With r2SCAN meta-GGA, we obtain for H_{i} in zirconium tin carbide MAX phase (space group P6_3/mmc, hexagonal) a binding energy for single-H insertion of -0.36 eV, a V(host + one H atom) − V(host) of 0.8 Å3 and a ΔM_tot of the cell on adding one H atom of 0.00 μB.
Calculations on interstitial H in HfNi6Sb (space group Fm-3m) with r2SCAN meta-GGA yield a binding energy for single-H insertion of -0.04 eV, a V(host + one H atom) − V(host) of 2.1 Å3 and a ΔM_tot of the cell on adding one H atom of 0.00 μB.
Calculations on H_{i} in Ni2ScEr2 (space group R-3, rhombohedral) with r2SCAN meta-GGA (remark: 4f moments left out) yield a binding energy for single-H insertion of 1.01 eV, a V(host + one H atom) − V(host) of -2.1 Å3 and a ΔM_tot of the cell on adding one H atom of 0.00 μB.
Calculations on H_{i} in PdScGd (space group P-62m, hexagonal) with r2SCAN meta-GGA yield a binding energy for single-H insertion of 0.69 eV, a V(host + one H atom) − V(host) of 0.3 Å3 and a ΔM_tot of the cell on adding one H atom of -0.63 μB.
Calculations on H_{i} in NiGd2 (space group P6_3/mmc, hexagonal) with r2SCAN meta-GGA yield a binding energy for single-H insertion of 0.79 eV, a V(host + one H atom) − V(host) of 1.3 Å3 and a ΔM_tot of the cell on adding one H atom of -0.37 μB.
With r2SCAN meta-GGA, we obtain for H_{i} in Ga2Pd6Pr3 (space group Im-3m, cubic) (remark: 4f moments left out) a binding energy for single-H insertion of 0.97 eV, a V(host + one H atom) − V(host) of -3.6 Å3 and a ΔM_tot of the cell on adding one H atom of 0.00 μB.
Calculations on H_{i} in Pd2LuCa (space group P4/mmm, tetragonal) with r2SCAN meta-GGA yield a binding energy for single-H insertion of 0.50 eV, a V(host + one H atom) − V(host) of 1.7 Å3 and a ΔM_tot of the cell on adding one H atom of 0.00 μB.
Calculations on interstitial H in YOs2SiC (space group Cmcm) with r2SCAN meta-GGA yield a binding energy for single-H insertion of -0.52 eV, a V(host + one H atom) − V(host) of 2.0 Å3 and a ΔM_tot of the cell on adding one H atom of 0.00 μB.
Calculations on H_{i} in Ga2Pd (space group Fm-3m, cubic) with r2SCAN meta-GGA yield a binding energy for single-H insertion of -0.57 eV, a V(host + one H atom) − V(host) of -4.6 Å3 and a ΔM_tot of the cell on adding one H atom of 0.00 μB.
With r2SCAN meta-GGA, we obtain for interstitial H in DyCu2Si2 (space group I4/mmm) (remark: 4f moments left out) a binding energy for single-H insertion of -0.81 eV, a V(host + one H atom) − V(host) of 2.9 Å3 and a ΔM_tot of the cell on adding one H atom of 0.00 μB.
Calculations on H_{i} in PdLu (space group Pnma, orthorhombic) with r2SCAN meta-GGA yield a binding energy for single-H insertion of 0.19 eV, a V(host + one H atom) − V(host) of 3.1 Å3 and a ΔM_tot of the cell on adding one H atom of 0.00 μB.
With r2SCAN meta-GGA, we obtain for H_{i} in Ru4B5 (space group P6_3/mmc, hexagonal) a binding energy for single-H insertion of -0.95 eV, a V(host + one H atom) − V(host) of 3.1 Å3 and a ΔM_tot of the cell on adding one H atom of 0.00 μB.
Calculations on H_{i} in Pd5Y2Sr3 (space group P4/mmm, tetragonal) with DFT-LDA yield a binding energy for single-H insertion of 0.81 eV, a V(host + one H atom) − V(host) of 1.9 Å3 and a ΔM_tot of the cell on adding one H atom of 0.00 μB.
With r2SCAN meta-GGA, we obtain for H_{i} in Ni3Sc (space group R-3m, rhombohedral) a binding energy for single-H insertion of -0.03 eV, a V(host + one H atom) − V(host) of 3.1 Å3 and a ΔM_tot of the cell on adding one H atom of -0.53 μB.
Calculations on H_{i} in Re2W4B3 (space group I4/mcm, tetragonal) with r2SCAN meta-GGA yield a binding energy for single-H insertion of -0.76 eV, a V(host + one H atom) − V(host) of 2.3 Å3 and a ΔM_tot of the cell on adding one H atom of 0.00 μB.
With DFT-LDA, we obtain for H_{i} in BiPd2Ca5 (space group I4/mcm, tetragonal) a binding energy for single-H insertion of 1.04 eV, a V(host + one H atom) − V(host) of -4.7 Å3 and a ΔM_tot of the cell on adding one H atom of 0.00 μB.
With r2SCAN meta-GGA, we obtain for H_{i} in Nb2ZrB6 (space group P6/mmm, hexagonal) a binding energy for single-H insertion of -2.08 eV, a V(host + one H atom) − V(host) of 2.7 Å3 and a ΔM_tot of the cell on adding one H atom of 0.00 μB.
Calculations on H_{i} in Ir4AcB4 (space group P4_2/n, tetragonal) with GGA-PBEsol yield a binding energy for single-H insertion of -0.66 eV, a V(host + one H atom) − V(host) of 3.0 Å3 and a ΔM_tot of the cell on adding one H atom of 0.00 μB.
With r2SCAN meta-GGA, we obtain for H_{i} in PtScLa (space group I4/mmm, tetragonal) a binding energy for single-H insertion of 0.82 eV, a V(host + one H atom) − V(host) of 0.6 Å3 and a ΔM_tot of the cell on adding one H atom of 0.00 μB.
With r2SCAN meta-GGA, we obtain for interstitial H in HoAl3 (space group Pm-3m) (remark: 4f moments left out) a binding energy for single-H insertion of -0.55 eV, a V(host + one H atom) − V(host) of 4.2 Å3 and a ΔM_tot of the cell on adding one H atom of 0.00 μB.
With r2SCAN meta-GGA, we obtain for H_{i} in WTaSi4 (space group Cmmm, orthorhombic) a binding energy for single-H insertion of -0.86 eV, a V(host + one H atom) − V(host) of 2.5 Å3 and a ΔM_tot of the cell on adding one H atom of 0.00 μB.
With r2SCAN meta-GGA, we obtain for H_{i} in Mg3Dy (space group Fm-3m, cubic) (remark: 4f moments left out) a binding energy for single-H insertion of 0.21 eV, a V(host + one H atom) − V(host) of 0.5 Å3 and a ΔM_tot of the cell on adding one H atom of 0.00 μB.
With r2SCAN meta-GGA, we obtain for interstitial H in NiBe4Al (space group F-43m) a binding energy for single-H insertion of -1.44 eV, a V(host + one H atom) − V(host) of 4.3 Å3 and a ΔM_tot of the cell on adding one H atom of 0.00 μB.
Calculations on H_{i} in cubic Laves phase lanthanum dialuminide with r2SCAN meta-GGA yield a binding energy for single-H insertion of -0.13 eV, a V(host + one H atom) − V(host) of 2.9 Å3 and a ΔM_tot of the cell on adding one H atom of 0.00 μB.